First-principles data

| compound | case | method | ground-state partial charge on germanium from Bader analysis [e] | change in Ge Bader charge relative to the perfect crystal [e] |
|---|---|---|---|---|
| α-germanium | complex formed by substitutional sulfur and the fluorine interstitial (S_{Ge}–F_{i}), at the measured lattice, charge -1, atom: Ge with 1 F at 1.85 Å and 3 Ge at 2.42 to 2.47 Å, 1.8 Å from the defect | DFT-r2SCAN | 0.53 | 0.53 |